Simulation summary

| formula | space group | method | result |
|---|---|---|---|
| C4La4OS3 | Cm | r2SCAN meta-GGA | hole effective mass (harmonic mean over directions) 2.510 m_e; maximum phonon frequency at Γ (simulation cell) 1903 cm⁻¹ |
| BeCdP4Sn2 | I-4 | GLLB-SC | hole effective mass (harmonic mean over directions) 0.226 m_e |
| HfZrTiS6 | Cm | rVV10 | hole effective mass (harmonic mean over directions) 0.647 m_e |
| ScBi3S6 | R-3 | SOGGA | hole effective mass (harmonic mean over directions) 0.811 m_e |
| FrScTe2 | P63/mmc | GGA-PBEsol | hole effective mass (harmonic mean over directions) 0.329 m_e; G_VRH 18.29 GPa; Young's modulus (Voigt–Reuss–Hill average) 46.09 GPa; C11 50.39 GPa; C12 19.86 GPa |
| Ca2GeO4 (calcium orthogermanate) | Pbam | mBJ | hole effective mass (harmonic mean over directions) 2.529 m_e |
| Cl6CsInKLi | P3m1 | TM | hole effective mass (harmonic mean over directions) 1.634 m_e |
| Hg2MgS5Zn2 | Imm2 | r2SCAN meta-GGA | hole effective mass (harmonic mean over directions) 0.439 m_e |
| CaClMgSb | R-3m | rVV10 | hole effective mass (harmonic mean over directions) 0.411 m_e; G_VRH 21.52 GPa; Young's modulus (Voigt–Reuss–Hill average) 54.98 GPa; C11 67.50 GPa; C12 30.65 GPa |
| BiIrP | P21/c | HSE06 hybrid DFT | hole effective mass (harmonic mean over directions) 0.344 m_e |
| Ca3N2OZn | P4/mmm | vdW-DF2 | hole effective mass (harmonic mean over directions) 0.707 m_e |
| Ba2Mg2Te3Se | Pm | GGA-PBEsol | hole effective mass (harmonic mean over directions) 0.283 m_e; G_VRH 20.23 GPa; Young's modulus (Voigt–Reuss–Hill average) 52.03 GPa; maximum phonon frequency at Γ (simulation cell) 233.7 cm⁻¹; ΔE_mix vs. R3m BaMgTe2 and R3m BaMgSe2 7.289 meV per atom; ν_H 0.286 |